PtCo<sub>2</sub>FeN (space group P4/mmm), -2% biaxial strain parallel to (001); PBEsol; spin polarisation of the electronic states near the Fermi level: -51.05 %; maximum site-projected spin moment: 2.609 μB; atomic orbital magnetic moment (most magnetic element): 0.039 μB; strain-induced change in total energy: 15.01 meV per atom; average in-plane stress (tensile positive): -11.64 GPa
FeGe2 (space group I4/mcm), +3% uniaxial strain along [100]; BEEF-vdW; spin polarisation of the electronic states near the Fermi level: -2.42 %; maximum site-projected spin moment: 1.502 μB; vs expt.: unstrained FeGe2 (I4/mcm): ordered moment = 1 μB (for Fe, 4.2 K, approximate)
Tl<sub>2</sub>IrAsO<sub>8</sub> (space group Cmmm); LDA (remark: doubtful: the smearing may have much effect on the result); spin polarisation of the electronic states near the Fermi level: 6.93 %; maximum site-projected spin moment: 0.352 μB
CoAu<sub>4</sub>Zr<sub>5</sub> (space group P4/mmm); vdW-DF; spin polarisation of the electronic states near the Fermi level: 2.29 %; maximum site-projected spin moment: 0.777 μB
Al4MnPd5 (space group P4/mmm); r2SCAN (remark: not the ground state); spin polarisation of the electronic states near the Fermi level: -6.46 %; maximum site-projected spin moment: 4.269 μB
Fe<sub>2</sub>YGe<sub>2</sub> (space group I4/mmm), +2.25% biaxial strain parallel to (001), zero out-of-plane strain; PBEsol (remark: doubtful); spin polarisation of the electronic states near the Fermi level: -40.13 %; spin-orbit-induced magnetic anisotropy energy (positive for an easy axis): -0.038 meV per atom; K<sub>MCA</sub> (> 0 for an easy axis): -0.372 MJ/m³
CoScF<sub>6</sub> (space group R-3); LDA; spin polarisation of the electronic states near the Fermi level: -99.98 %; maximum site-projected spin moment: 3.059 μB
CuLaSb<sub>2</sub>O<sub>7</sub>Cl (space group P4/mmm), under an applied pressure of 3 GPa; PBEsol; spin polarisation of the electronic states near the Fermi level: -20.56 %; maximum site-projected spin moment: 0.570 μB
PtCoRhV (space group Pmmm); PBEsol (remark: doubtful); spin polarisation of the electronic states near the Fermi level: -19.70 %
Co<sub>5</sub>USi<sub>3</sub> (space group P4/mmm); PBEsol; spin polarisation of the electronic states near the Fermi level: 30.20 %; polycrystalline shear modulus in the Voigt-Reuss-Hill approximation: 79.90 GPa; Young's modulus (Voigt–Reuss–Hill average): 207.9 GPa; c<sub>11</sub>: 285.9 GPa; c<sub>12</sub>: 45.13 GPa; c<sub>13</sub>: 176.6 GPa
PdFeS<sub>2</sub> (space group P-6m2), under an applied pressure of 16 GPa; HISS (remark: doubtful); spin polarisation of the electronic states near the Fermi level: 60.66 %; maximum site-projected spin moment: 2.920 μB
Magnéli phase V<sub>9</sub>O<sub>17</sub>, +1.5% biaxial strain parallel to (001), zero out-of-plane strain; r²SCAN-L; spin polarisation of the electronic states near the Fermi level: 98.51 %